DFT results

At the PBEsol level, the SrCo₂N₂ (100) surface [I4/mcm] (12.0 Å film) shows a surface energy σ of 2.2 J/m².
At the r²SCAN level, a neutral Au vacancy (VAu) in AuAgCu₂ [P4/mmm] (32-atom cell) shows a mean radial shift ⟨Δr⟩ of the defect's first neighbours (negative if inward) of -0.047 Å and a maximum atomic displacement in the host lattice of 0.098 Å.